Simulation summary

Sc2RuZn3 intermetallic (space group R-3m, no. 166) by r²SCAN → lightness in the CIE L*a*b* color space 79, CIELAB a* -2, CIELAB b* -2, chroma in the CIE L*a*b* colour space 3
ScTiAg4Al2 intermetallic (space group P4/mmm, no. 123) by r²SCAN → lightness in the CIE L*a*b* color space 71, CIELAB a* -1, CIELAB b* 0.00, chroma in the CIE L*a*b* colour space 1
C49 HfSi2 (space group Cmcm) by r²SCAN → lightness in the CIE L*a*b* color space 78, CIELAB a* -1, CIELAB b* 1, chroma in the CIE L*a*b* colour space 1
Ti2Pd3Ag (space group P4mm) by r²SCAN → lightness in the CIE L*a*b* color space 76, CIELAB a* -1, CIELAB b* 0.00, chroma in the CIE L*a*b* colour space 1
Rh6Ga5Al intermetallic (space group Immm, no. 71) by r²SCAN → lightness in the CIE L*a*b* color space 72, CIELAB a* -2, CIELAB b* -3, chroma in the CIE L*a*b* colour space 4
lanthanum platinum gallium germanide (La2Pt4GaGe3) (space group P-4m2, no. 115) by r²SCAN → lightness in the CIE L*a*b* color space 72, CIELAB a* 7, CIELAB b* 1, chroma in the CIE L*a*b* colour space 7
BaLaRuIn2 intermetallic (space group P4/mmm, no. 123) by r²SCAN → lightness in the CIE L*a*b* color space 73, CIELAB a* -6, CIELAB b* -1, chroma in the CIE L*a*b* colour space 6
SrCaRh2Zn (space group Imm2) by r²SCAN → lightness in the CIE L*a*b* color space 75, CIELAB a* 0.00, CIELAB b* 5, chroma in the CIE L*a*b* colour space 5